Calculated properties

[DFT-PBEsol] diffusion of the pair of substitutional Al and a vacancy on Ta sites along the Σ13 (31-40) twin boundary in WC-type TaN (remark: not checked against measurements; not relaxed in its magnetic state): segregation energy from the same defect in bulk TaN (negative if bound) = -1.70 eV